Calculated properties

We ran r2SCAN on Cd3Se2Te (space group No. 156) and found that its formation energy is -0.68 eV per atom.
We ran r²SCAN+SOC on Ca4La4IrRu (space group No. 139) and found that its formation energy is -0.25 eV per atom.
When Ca4MgSe5 (space group R-3m) is calculated with mBEEF (remark: doubtful: it includes the strain energy of another functional's geometry), the formation energy is -2.02 eV per atom.
We ran AM05 on La3Al4Ge2 (space group P-62m) and found that its formation energy is -0.60 eV per atom.
When AuRhIn2 (space group No. 123) is calculated with optB86b-vdW (remark: doubtful: it includes the strain energy of another functional's geometry), the formation energy is -0.19 eV per atom.
We ran MACE-MPA-0 (machine-learned potential) on Sr2CuZn (space group No. 160) and found that its formation energy is -0.16 eV per atom.
We ran BEEF-vdW on Sr2PtH4 (space group I4/mmm) and found that its formation energy is -0.61 eV per atom.
When Ga3P2As (space group No. 156) is calculated with r2SCAN, the formation energy is -0.49 eV per atom.